With PET-OMAD-S (machine-learned potential), we obtain for ZnSc$_3$S (space group Pm$\bar{3}$m) a bulk modulus of 76 GPa.